At the DFT (r2SCAN) level, the [12̄10] symmetric tilt grain boundary with boundary plane (101̄4) in hcp Ru shows a minimum Ru-Ru internuclear distance of 2.36 angstrom.